{"formula": "MgPSe3(0001)/ZnSiO3(100) interface", "xc": "r2SCAN+rVV10 with HSE06 band edges", "VBO (MgPSe3 relative to ZnSiO3) [eV]": 0.55, "CBO (MgPSe3 relative to ZnSiO3) [eV]": -2.00}
{"formula": "N_(Ge,Si) at the Ti5Si3(0001)/Si0.5Ge0.5(111) interface", "case": "1.88×10¹⁴ per cm²", "xc": "DFT-HSE06", "remark": "another sort of site lies lower; a lone dopant may differ; an idealized interface; the same calculation in r2SCAN failed its lab check", "ΔΦBn (doped − undoped) [eV]": -0.10}
{"formula": "Ag(111)/HfO2(111) (baddeleyite structure)", "xc": "r2SCAN+rVV10", "interface spacing [Å]": 2.21}
{"formula": "hexagonal La(0001) contact to Ca3SiO(110)", "xc": "r2SCAN+rVV10 with HSE06 band edges", "remark": "this method failed a lab check: a barrier's change between two metals on one substrate", "Schottky barrier to the conduction band [eV]": 0.30, "Schottky barrier to the valence band [eV]": 0.25}
{"formula": "RuAl(100) grown on cubic GeTe(100)", "xc": "r2SCAN+rVV10", "remark": "this method failed a lab check: work of separation", "interfacial work of separation [J/m^2]": 3.93}
{"formula": "amorphous TaO2.14N0.24 deposited on GaN", "xc": "DFT-r2SCAN", "remark": "a learned potential made the glass", "insulator density [g cm⁻³]": 7.272, "high-frequency dielectric constant of the insulator": 4.329}
{"formula": "CaP(10-10) grown on BiFeO3(11-20)", "xc": "r2SCAN+rVV10", "interfacial work of separation [J/m^2]": 2.24, "shortest nearest-neighbor distance across the interface [Å]": 2.18, "dipole potential step across the interface [eV]": -1.01}
{"formula": "VNi2 on AlN(0001)", "xc": "r2SCAN with HSE06 band edges", "remark": "this method failed its lab check", "Schottky barrier to the conduction band [eV]": 3.19, "Schottky barrier to the valence band [eV]": 2.42}
{"formula": "YMg(100) grown on LaCuO2(01-12)", "xc": "r2SCAN+rVV10", "shortest nearest-neighbor distance across the interface [Å]": 2.14, "dipole potential step across the interface [eV]": 0.95}
{"formula": "AlAs0.8125P0.1875/In0.0625Al0.9375As0.5P0.5 on GaAs(001)", "xc": "HSE06+SOC", "CBO (In0.0625Al0.9375As0.5P0.5 relative to AlAs0.8125P0.1875) [eV]": -0.079, "VBO (AlAs0.8125P0.1875 relative to In0.0625Al0.9375As0.5P0.5) [eV]": 0.081, "computed Eg(AlAs0.8125P0.1875) [eV]": 1.959, "computed Eg(In0.0625Al0.9375As0.5P0.5) [eV]": 1.961}
{"formula": "Ru(0001)/Ca-terminated CaZrO3(010) (orthorhombic perovskite type)", "xc": "r2SCAN+rVV10 with HSE06 band edges", "Schottky barrier to the conduction band [eV]": 2.11}
{"formula": "BaSi2O5(100)/Ag2BaGeS4(100) interface", "xc": "r2SCAN+rVV10 with HSE06 band edges", "VBO (BaSi2O5 relative to Ag2BaGeS4) [eV]": -0.90, "CBO (BaSi2O5 relative to Ag2BaGeS4) [eV]": 4.16}
{"formula": "Yb(111) grown on HfS2(0001)", "xc": "r2SCAN+rVV10", "shortest nearest-neighbor distance across the interface [Å]": 2.72, "dipole potential step across the interface [eV]": -2.25}
{"formula": "NiO(100)/InGaP2(001) [zincblende (100)] interface", "xc": "r2SCAN+rVV10 with HSE06 band edges", "VBO (NiO relative to InGaP2) [eV]": -1.31, "CBO (NiO relative to InGaP2) [eV]": 1.54}
{"formula": "monoclinic HfO2(10-1) grown on NiAl(110)", "xc": "r2SCAN+rVV10", "remark": "an idealized interface; this method failed its lab check", "reciprocal of the frozen-ion interface capacitance per unit area [m²/F]": 0.6, "EOT adder in the frozen-ion approximation [Å]": 0.2}
{"formula": "LaH2(111) grown on Ni3N(0001)", "xc": "r2SCAN+rVV10", "interfacial work of separation [J/m^2]": 2.79, "shortest nearest-neighbor distance across the interface [Å]": 1.59, "contact potential difference [eV]": -2.66}
{"formula": "Al(100) grown on IrO2(110)", "xc": "r2SCAN+rVV10", "interfacial work of separation [J/m^2]": 3.77, "shortest nearest-neighbor distance across the interface [Å]": 1.78, "contact potential difference [eV]": -1.63}
{"formula": "interfacial nitrogen impurity on silicon lattice sites, PtSi(001) on Si(001)", "case": "0.84×10¹⁴ per cm²", "xc": "DFT-r2SCAN", "remark": "another sort of site lies lower; an idealized interface; this method failed its lab check", "relative energy when substituting for Si in the bulk-like region of Si (main interface site = 0) [eV]": 1.83, "energy of an interstitial in bulk Si relative to the main interface site [eV]": 1.62, "relative energy (Si site in the 7th atomic layer of Si vs. main interface site) [eV]": 1.82, "substitutional impurity energy in the third atomic plane of silicon, referenced to the principal interface site [eV]": 1.06, "ΔE vs. main interface site (Si site, atomic layer 1 of Si) [eV]": 0.05, "interstitial site energy at the interface, referenced to the main interface site [eV]": -1.18}
{"formula": "Zr(10-10) grown on Si2N2O(110)", "xc": "r2SCAN+rVV10", "remark": "this method failed a lab check: work of separation", "interfacial work of separation [J/m^2]": 3.14}
{"formula": "Fm-3m Rh(111) on P-62m CaAgP(10-10)", "xc": "r2SCAN+rVV10", "shortest nearest-neighbor distance across the interface [Å]": 2.24, "dipole potential step across the interface [eV]": 1.67}
{"formula": "Yb3Si5 in contact with InP(110)", "xc": "r2SCAN with HSE06 band edges", "remark": "this method failed a lab check: a barrier's change between two contacts on one III–V crystal; this method failed a lab check: a barrier's change between two nitrides or other such compounds on Si or Ge", "Schottky barrier to the conduction band [eV]": 0.30, "Schottky barrier to the valence band [eV]": 1.04}
{"formula": "NbSi3/amorphous Al2O3 interface", "xc": "r2SCAN with HSE06 band edges", "remark": "a learned potential made the glass; doubtful", "Schottky barrier to the valence band [eV]": 4.335}
{"formula": "amorphous AlGaO3 deposited on WS2 monolayer", "xc": "r2SCAN with hybrid band edges", "remark": "a learned potential made the glass; this method failed its lab check", "conduction band discontinuity (AlGaO3 relative to WS2) [eV]": 0.627, "valence band discontinuity (barrier for holes) [eV]": 3.11}
{"formula": "cubic CuI(110) grown on CuInTe2(110)", "xc": "r2SCAN+rVV10", "interfacial work of separation [J/m^2]": 0.66, "distance between the closest film and substrate atoms [Å]": 2.52, "potential energy step across the interfacial dipole layer [eV]": -0.02}